With r²SCAN, we obtain for PbAs4O12 in R-3 a bulk modulus of 57 GPa. Calculations on TiSc2N3 in No. 129 with r²SCAN yield a bulk modulus of 234 GPa. With r²SCAN, we obtain for Zn2Y11SrS10 in No. 12 a bulk modulus of 82 GPa. With GGA-PBEsol, we obtain for NiCa2Si3 in No. 70 a bulk modulus of 76 GPa. With r²SCAN, we obtain for Al2In2Zn3CdAs4S4 in No. 1 a bulk modulus of 67 GPa. With r²SCAN, we obtain for Bi2Zr6O15 in P21 a bulk modulus of 118 GPa. With r²SCAN+rVV10, we obtain for BiLuO4 in No. 65 a bulk modulus of 163 GPa. With r²SCAN, we obtain for Cu2SrGeSe2S2 in No. 152 a bulk modulus of 58 GPa. With r²SCAN, we obtain for CrCoB in Pnma a bulk modulus of 222 GPa. With r²SCAN, we obtain for Sn5Ru8Ta3 in No. 8 a bulk modulus of 197 GPa. Calculations on Hf2TaSi2 in P4/mbm with r²SCAN yield a bulk modulus of 175 GPa. With r²SCAN, we obtain for Nb8Sr3RbO16 in No. 11 a bulk modulus of 137 GPa. Calculations on Al39Ti19Hf2 in No. 47 with r²SCAN yield a bulk modulus of 117 GPa. Calculations on Al7MnAg16SiB7O32 in No. 1 with r²SCAN yield a bulk modulus of 147 GPa. Calculations on PtIrNi2 in No. 166 with r²SCAN yield a bulk modulus of 247 GPa. Calculations on KBa15Fe8S32 in Cm with r²SCAN+rVV10 yield a bulk modulus of 42 GPa. Calculations on Au3NiCa4 in No. 8 with r²SCAN yield a bulk modulus of 51 GPa. Calculations on MgCaCl4 in No. 10 with r²SCAN+rVV10 yield a bulk modulus of 35 GPa. Calculations on Nb21Sc6C26 in No. 225 with r²SCAN yield a bulk modulus of 272 GPa. Calculations on Al5Co3O12 in No. 146 with r²SCAN yield a bulk modulus of 262 GPa. With r²SCAN+rVV10, we obtain for Ti3Mg2Se8 in No. 198 a bulk modulus of 51 GPa. Calculations on orthorhombic barium fluoride in No. 62 with r²SCAN yield a bulk modulus of 61 GPa. In experiments on it, the bulk modulus is 79 GPa (PbCl2 type). With r²SCAN, we obtain for PdSiSe in P213 a bulk modulus of 119 GPa. With r²SCAN+rVV10, we obtain for BeLiB5As in No. 14 a bulk modulus of 143 GPa. With r²SCAN, we obtain for V4Ba12O19 in No. 12 a bulk modulus of 74 GPa. With r²SCAN, we obtain for Zn2NiSc3N in No. 227 a bulk modulus of 124 GPa. Calculations on Dy8Si8O27 in No. 10 with r²SCAN yield a bulk modulus of 151 GPa. With r²SCAN+rVV10, we obtain for TaNb2O12P2F in No. 14 a bulk modulus of 69 GPa. Calculations on Al2Ga4Mg3Te12 in No. 5 with r²SCAN yield a bulk modulus of 30 GPa. With r²SCAN, we obtain for TaN (tantalum mononitride) in No. 6 a bulk modulus of 340 GPa. Measurements on TaN (phase not stated) find a bulk modulus of 288 GPa. With r²SCAN+rVV10, we obtain for LiGaO2 in Pmc21 a bulk modulus of 104 GPa. With r²SCAN+rVV10, we obtain for In5Sc6S11 in No. 164 a bulk modulus of 52 GPa.